Simulation summary

- ordered ZnSn$_{0.5}$Ge$_{0.5}$O$_3$ (R3, #146), neutral germanium vacancy defect, 40 atoms per supercell: PBE total magnetic moment per cell 4.001 μ_B, largest on-site spin moment 0.319 μ_B
- β-Ga2O3 (C2/m), (100) surface, 6.1 Å film: PBE+D3 (remark: doubtful: it includes the strain energy of another functional's geometry) E$_{surf}$ 0.71 J/m2
- ordered Cd$_{0.8}$Zn$_{0.2}$Te (Imm2, #44): r2SCAN computed energy gap 1.13 eV; vs observed: Cd0.8Zn0.2Te (alloy, F-43m): optical gap 1.57 eV (300 K, transmission cut-on energy, optical transmission)
- HfTi$_5$N$_6$ (P-1, #2), oxygen replacing nitrogen (next to 2 Hf and 4 Ti), sublattice concentration 1/12: LDA (remark: doubtful: it includes the strain energy of another functional's geometry) substitutional energy -1.26 eV